First-principles data

According to HSE06 + transition-state theory with a kT/h prefactor, an Si2N• center near the Si4O5N2/Si(001) interface (4.6 Å into the amorphous Si4O5N2 from interface 2, total charge 0, reaction: N-H + H′2 → N-H′ + HH′) (remark: one path at one site in one model; the reactants have a lower arrangement; not checked against measurements) has a log10 of the ZPE-corrected forward rate constant in s⁻¹ at 125 °C of -25.8 and a log10 of the ZPE-corrected forward rate constant in s⁻¹ at 400 °C of -9.7.

According to HSE06 + transition-state theory with a kT/h prefactor, V_O near the a-SiO2/a-InGaZnO4 interface, model 2 (2.1 Å into the amorphous InGaZnO4 from interface 2, total charge +2, reaction: H in the O vacancy + H on a nearby anion → the vacancy + H2) (remark: one path at one site in one model; an end point may not be fully relaxed; not checked against measurements) has a log10 of the ZPE-corrected forward rate constant in s⁻¹ at 125 °C of 0.1 and a log10 of the ZPE-corrected forward rate constant in s⁻¹ at 400 °C of 5.6.

According to r²SCAN+rVV10 + transition-state theory with a kT/h prefactor, a Si dangling bond with three Si back-bonds near the SiO2/Si0.75Ge0.25(001) interface, the Si0.75Ge0.25 strained to Si (0.8 Å into the Si0.75Ge0.25 from interface 2, total charge 0, reaction: Si• + HCl → Si-Cl + H) (remark: one path at one site in one model; the released atom ends up bonded, not free; not checked against measurements) has a log10 of the ZPE-corrected forward rate constant in s⁻¹ at 125 °C of 9.9, a log10 of the ZPE-corrected forward rate constant in s⁻¹ at 400 °C of 11.4, a log10 of the reverse-reaction rate per second with zero-point vibrational energy correction, 125 °C of -1.0 and a log10 of the reverse-reaction rate per second with zero-point vibrational energy correction, 400 °C of 4.9.

At the RPBE + transition-state theory with a kT/h prefactor level, an undercoordinated C atom with three Si neighbours near the interface of 4H-SiC/SiO2 on the polar faces of the 4H-SiC (0.8 Å into the 4H-SiC from interface 2, the C face, (000-1), of 4H-SiC against SiO2, total charge 0, reaction: C• + H2 → C-H + H) (remark: one path at one site in one model; the same calculation in HSE06 missed its lab check) shows a log10 of the ZPE-corrected forward rate constant in s⁻¹ at 125 °C of 3.5, a log10 of the ZPE-corrected forward rate constant in s⁻¹ at 400 °C of 7.6, a log10 of the reverse-reaction rate per second with zero-point vibrational energy correction, 125 °C of 7.6 and a log10 of the reverse-reaction rate per second with zero-point vibrational energy correction, 400 °C of 10.0.